According to HSE06, Cd on Hf's site in monoclinic HfO2 [P21/c] (net spin 0 μB at charge 0 and 1 μB at charge -1) (remark: a lower electronic state was found; one charge is never the lowest (negative U); such values missed their lab check) has a relaxation energy (charge 0, from the geometry of charge -1) of 2.29 eV.